DFT results

| crystal | case | theory | remark | reverse Ea relative to isolated adsorbed products [eV] |
|---|---|---|---|---|
| the reaction N2H4* → 2 NH2* on Ir(211) precovered with 1.6 acac per nm² | 1.82 nm² cell, acac: acetylacetonate | optB88-vdW//rev-vdW-DF2 | the same calculation in rev-vdW-DF2 missed its lab check on clean surfaces' barriers; the layer has a lower arrangement that the search missed; the layer rearranges into a higher form than its reference, and a lower one may exist; the search may have missed a lower arrangement of the layer | 2.31 |